At the r2SCAN meta-GGA level, AlGaCuSr (space group R3m, #160) shows a small-sphere absorption in water over the 400–700 nm range of 20 μm²/μm³ and a small-sphere absorption in water over the 700–1350 nm range of 7.6 μm²/μm³.
According to r2SCAN meta-GGA, Cu2MgSrGe2 (space group P-3m1, #164) has a small-sphere absorption in water over the 400–700 nm range of 16 μm²/μm³ and a small-sphere absorption in water over the 700–1350 nm range of 10 μm²/μm³.
At the r2SCAN meta-GGA level, In3Au2CuSc3 (space group P-62m, #189) shows a small-sphere absorption in water over the 400–700 nm range of 15 μm²/μm³ and a small-sphere absorption in water over the 700–1350 nm range of 3.9 μm²/μm³.
According to r2SCAN meta-GGA, HfCu2Zn3 (space group P6/mmm) has a small-sphere absorption in water over the 400–700 nm range of 20 μm²/μm³ and a small-sphere absorption in water over the 700–1350 nm range of 5.0 μm²/μm³.
According to r2SCAN meta-GGA, Rh5W (space group Amm2, #38) has a small-sphere absorption in water over the 400–700 nm range of 7.7 μm²/μm³ and a small-sphere absorption in water over the 700–1350 nm range of 2.4 μm²/μm³.
According to r2SCAN meta-GGA, CuPdMgSi (space group F-43m, #216) has a small-sphere absorption in water over the 400–700 nm range of 14 μm²/μm³ and a small-sphere absorption in water over the 700–1350 nm range of 14 μm²/μm³.
At the r2SCAN meta-GGA level, Ta3NbMn2 (space group P4/mmm) shows a small-sphere absorption in water over the 400–700 nm range of 9.8 μm²/μm³ and a small-sphere absorption in water over the 700–1350 nm range of 3.6 μm²/μm³.
At the r2SCAN meta-GGA level, Pd8P2S (space group C2/m) shows a small-sphere absorption in water over the 400–700 nm range of 18 μm²/μm³ and a small-sphere absorption in water over the 700–1350 nm range of 6.0 μm²/μm³.
At the r2SCAN meta-GGA level, IrRu5Tc2 (space group Amm2, #38) shows a small-sphere absorption in water over the 400–700 nm range of 5.1 μm²/μm³ and a small-sphere absorption in water over the 700–1350 nm range of 3.2 μm²/μm³.
According to r2SCAN+rVV10, ZrSnPo (space group P4/nmm) has a small-sphere absorption in water over the 400–700 nm range of 9.0 μm²/μm³ and a small-sphere absorption in water over the 700–1350 nm range of 3.4 μm²/μm³.
According to r2SCAN meta-GGA, Ba2Pt8As (space group Amm2) has a small-sphere absorption in water over the 400–700 nm range of 16 μm²/μm³ and a small-sphere absorption in water over the 700–1350 nm range of 4.8 μm²/μm³.
At the r2SCAN meta-GGA level, AlZn3Ca2 (space group Fmmm, #69) shows a small-sphere absorption in water over the 400–700 nm range of 38 μm²/μm³ and a small-sphere absorption in water over the 700–1350 nm range of 3.2 μm²/μm³.